formula  symmetry  case  functional  remark  result
gas-phase reaction PtI3 → PtI2 + I  -  -  ωB97M-V//PBE0-D3(BJ)  not checked against measurements; unsure, as CCSD(T) disagrees; spin-orbit coupling is treated only roughly  bond dissociation enthalpy, ΔH_298 110.1 kJ mol⁻¹; G(products) − G(reactants) at 298 K and 1 bar 81 kJ mol⁻¹; G(products) − G(reactants) at 500 K and 1 bar 61 kJ mol⁻¹; G(products) − G(reactants) at 700 K and 1 bar 40 kJ mol⁻¹
amorphous In-Ga-Zn oxide (In:Ga:Zn = 4:2:3)  -  O atom (bonded to 2 In and 1 Ga; 3.62 Å from the defect) at interstitial H (charge +1; as a hydroxyl; nearest metals Zn at 2.2 Å, Zn at 2.6 Å, In at 2.6 Å, In at 2.7 Å and In at 2.8 Å)  DFT-r2SCAN  not checked against measurements; a learned potential made the glass; without the cell's charged background, about 0.2 eV higher per unit of positive charge; with the core hole its sign may differ  initial-state oxygen 1s core-electron binding energy minus its mean value in the film without defects -0.05 eV; O 1s binding energy shift in the initial-state approximation, relative to the same atom without the defect -0.27 eV
rock-salt magnesium oxide  -  N replacing O, q = -1, defect density 1×10²⁰ cm⁻³, RTA at 300 K, without phonon-carrier scattering  HSE06 (partly with r²SCAN force constants) + T-matrix and Boltzmann transport  the same calculation in r2SCAN missed its lab check on dopants that give free carriers; the defect's scattering is probably a little low  frequency below which phonons contribute 50% of κ_L 6.2 THz; phonon mean-free-path threshold below which 50% of heat conduction occurs 43 nm
near-interface Ga vacancy in a pseudomorphic Al0.5Ga0.5N/GaN(0001) heterostructure  -  d = 6.0 Å into Al0.5Ga0.5N from interface 2, (000-1) N-face of GaN abutting Al0.5Ga0.5N, NN: 4 N  DFT-HSE06  one site in one model; a metastable level; a broken-symmetry spin state; this method missed its lab check  defect level above the GaN VBM for a change of charge from +1 to 0 with atoms frozen in the initial-state geometry 0.86 eV; reorganisation energy released in charge state 0 after vertical charge transition from +1 0.39 eV; defect level above the GaN VBM for a change of charge from 0 to +1 with atoms frozen in the initial-state geometry 0.09 eV; reorganisation energy released in charge state +1 after vertical charge transition from 0 0.38 eV; configuration-coordinate difference ΔQ between the +1 and 0 charge states 1.3 amu^½ Å
HfO2  Pca21  interstitial Cu  DFT-HSE06  a lower state may be missing; the carriers may be the host's own; less sure for a partly filled d or f shell; the host's gap may be too narrow; this method missed its lab check  (+2/+1) double donor level above the valence band 2.06 eV; (+2/+1) double donor level below the conduction band 4.01 eV; (+1/-1) transition level above the valence band 4.77 eV; (+1/-1) transition level below the conduction band 1.30 eV
AlSb  F-43m  B on Sb's site, charge -2, no free-carrier scattering, 1e20 defects/cm³  HSE06 (partly with r²SCAN force constants) + T-matrix and Boltzmann transport  the same calculation in r2SCAN missed its lab check on dopants that give free carriers; the defect's scattering is probably a little low  average phonon-defect scattering rate at 0.5 THz due to force-constant changes only 0.010 ns⁻¹; average phonon-defect scattering rate at 1 THz due to force-constant changes only 0.27 ns⁻¹; average phonon-defect scattering rate at 1.5 THz due to force-constant changes only 2.9 ns⁻¹; average phonon-defect scattering rate at 2 THz due to force-constant changes only 22 ns⁻¹; average phonon-defect scattering rate at 3 THz due to force-constant changes only 61 ns⁻¹
clean Si-Co-Si trilayer-terminated CoSi2(111)  -  C atom (bonded to 2 H, O and C; one of 4 alike) of intact adsorbed Si(OEt)4, adsorbed at an areal density of 0.91/nm²  RPBE ΔSCF on r²SCAN+rVV10 geometries  not checked against measurements  core-level C 1s binding-energy shift (relative to C bonded to 2 H, O and C in gaseous Si(OEt)4, after adding the adsorbate-free surface's work function) -0.48 eV
α-Al2O3  R-3c  interstitial Cu  DFT-HSE06  a lower state may be missing; the carriers may be the host's own; this method missed its lab check on levels  ZPL position for electron capture by a center of charge +2 5.34 eV; relaxation energy E_rel (electron capture, initial charge +2) 1.49 eV; avg. phonon energy (e⁻ capture at q = +2) 87 meV; lower bound on the electron–phonon coupling strength (Huang–Rhys S) for electron capture at defect charge +2 17.1; classical electron capture barrier for charge state +2 2.49 eV; luminescence peak if a centre of charge +2 captures an electron radiatively 3.85 eV
a-InGaZnO4 at a low density of 4.75 g/cm³  -  O atom (neighbours Zn at 1.92 Å (which has 3 O), Zn at 2.02 Å (4 O), Zn at 2.11 Å (4 O), In at 2.12 Å (5 O); 3.0 Å from the defect) at an O vacancy holding one H (charge +1; as H on metal; the missing O was bonded to 1 Ga and 2 Zn; nearest metals Ga at 1.8 Å, Zn at 2.1 Å, Zn at 2.8 Å, In at 3.1 Å and Ga at 3.7 Å)  LAK ΔSCF on r²SCAN geometries  not checked against measurements; a learned potential made the glass; without the cell's charged background, about 0.2 eV higher per unit of positive charge  XPS chemical shift ΔE_b of the O 1s level relative to its mean in the defect-free film 0.25 eV
rupture of the Si–N linkage upon HF2⁻ attack on Si(NH2)2(OH)–NH2 (a molecular model of silicon nitride) in aqueous media  -  3 additional explicit waters, etchant concentration 1 mol/L, associative mechanism, alternative to the lowest-energy path located  r²SCAN-D4/SMD//B3LYP-D4  this method missed its lab check; ωB97M-V's Si-N barriers are far below those from measured etch rates  ΔG‡ at 25 °C (maximum rise in G from the reactants or any prior minimum) 27.8 kJ mol⁻¹
clean Si(100)-p(2×2) with buckled dimers  -  reaction PH2(tBu) → PH2* + tBu* (PH2(tBu) = (tert-butyl)phosphine), 1.18 nm² supercell, gas pressure 10 Pa  transition-state theory on optB88-vdW//r²SCAN+rVV10  r2SCAN+rVV10 missed its lab check on sticking probabilities; a higher saddle may lie on the way; a lower path may exist; with estimated vibrations  log10(k/s⁻¹) from the adsorbed state at 250 °C -0.7
CO⁺ formation by elimination of neutral Ir(PH3) from gas-phase Ir(CO)(PH3)⁺  -  -  ωB97M-V//ωB97X-D3(BJ)  not checked against measurements; includes a large, rough spin-orbit shift  ΔE of dissociation at 0 K 8.83 eV
rutile GeO2  P42/mnm  Mo on Ge's site, charge +2, atom: O with 1 Mo at 1.85 Å and 2 Ge at 1.94 to 2.04 Å, 1.8 Å from the defect  r²SCAN ΔSCF  such values missed their lab check; less sure, as charge may have moved towards the hole  ΔBE(O 1s) vs. defect-free bulk 1.07 eV; final-state term of the O 1s CLS (referenced to the defect-free bulk) -0.72 eV
gas-phase dissociative ionization e⁻ + Y(MeCp) → Y + MeCp⁺ + 2 e⁻  -  -  B2GP-PLYP-D3(BJ)//ωB97X-D3(BJ)  not checked against measurements; a ground state's spin is unsure; an atom's spin-orbit lowering may be too small  thermodynamic energy threshold E_thr at 0 K 12.03 eV
gas-phase ion-pair process e⁻ + SiCl(NH2) → SiCl⁺ + NH2⁻ + e⁻  -  -  ωB97M-V//ωB97X-D3(BJ)  not checked against measurements  thermodynamic energy threshold E_thr at 0 K 11.02 eV
the gas-phase ion-pair formation e⁻ + SiCl(OSiH3) → Si(OSiH3)⁺ + Cl⁻ + e⁻  -  -  r²SCAN-D4//ωB97X-D3(BJ)  not checked against measurements  thermodynamic energy threshold E_thr at 0 K 7.49 eV
monoclinic β polymorph of Ga2O3 (C2/m) with O-site Br doping (site fraction 5.56%, dopant density 3.2×10²¹/cm³)  -  periodic array of neutral dopants, site beside 3 Ga (1 of them tetrahedral), at the undoped r2SCAN lattice, no spin-orbit coupling  TASK on r²SCAN geometries  the same calculation in HSE06 missed its lab check; forms that distort the whole host were lower; the mass is rough, as the band is strongly mixed  optical effective mass of electrons m*_opt 0.681 m_0; bare plasma frequency ω_p 2.53 eV
I on P's site in free-standing monolayer phosphorene  -  -  r²SCAN+rVV10  -  ground-state charge for electron chemical potential at midgap 0.00 e
surface reaction HI* + O* → OH* + I* on the Si-terminated NbSi2(10-12) surface  -  -  optB88-vdW//rev-vdW-DF2  the same calculation in rev-vdW-DF2 missed its lab check; the surface itself rearranges  E_a relative to separately adsorbed reactants 0.05 eV
the reaction CH3CHCH3* → CH3CHCH2* + H* on Al-terminated Al3Ti(110)  -  -  harmonic transition-state theory on optB88-vdW//rev-vdW-DF2  the same calculation in rev-vdW-DF2 missed its lab check on barriers  200 °C forward rate constant, log10(k/s⁻¹) 0.4; 300 °C forward rate constant, log10(k/s⁻¹) 2.6; 400 °C forward rate constant, log10(k/s⁻¹) 4.2; lg(k_rev/s⁻¹) at 300 °C, site-normalised, unit coverages 7.0
aqueous reaction H2O + H14Si9 (SMILES [SiH2]1[SiH]2[SiH2][SiH]3[SiH2][SiH]1[SiH2][SiH]3[SiH2]2) → H14OSi9 (SMILES O[Si]12[SiH2][SiH]3[SiH2][SiH]([SiH2][SiH]1[SiH2]3)[SiH2]2) + H2  -  1 mol dm⁻³ in pure water, undissociated forms, no explicit solvent  ωB97M-V/SMD//B3LYP-D4  checked against only a few measurements  free energy of reaction ΔG_r (T = 25 °C) -37.0 kJ mol⁻¹; ΔE_elec of reaction -24.1 kJ mol⁻¹
cubic BAs  F-43m  interstitial Mg, charge +2, no free-carrier scattering  r²SCAN + T-matrix and Boltzmann transport  this method missed its lab check on dopants that give free carriers  defect density threshold for 10% suppression of κ_ph at T = 300 K 4.3e+17 per cm³; defect density threshold for 50% suppression of κ_ph at T = 300 K 4.9e+18 per cm³
gas-phase ion-pair formation e⁻ + SiEt2Cl → SiEt2⁺ + Cl⁻ + e⁻  -  -  CCSD(T)//ωB97X-D3(BJ)  not checked against measurements  thermodynamic energy threshold E_thr at 0 K 7.86 eV
electron-impact fragmentation of CoClBr gas into the cation CoCl⁺ and the atomic anion Br⁻  -  -  ωB97M-V//ωB97X-D3(BJ)  not checked against measurements  thermodynamic energy threshold E_thr at 0 K 9.02 eV